First-principles data

| Crystal | Space group | Case | Method | Electron work function [eV] |
|---|---|---|---|---|
| NiInSb2 | I-42d | (1 0 3) surface, non-spin-polarized | r2SCAN+rVV10 | 4.51 |